DFT results

With DFT-r2SCAN, we obtain for the tetragonal PrOsPO (001) surface [P4/nmm] (terminated by Pr over 2 O) a work function of 3.6 eV.
Calculations on the (10-14) surface of rhombohedral La2NiMnO6 [R-3] (ending in 2 O over La2NiMnO2, from the bulk band edges) with r2SCAN+U yield a conduction band minimum below the vacuum level of 4.2 eV.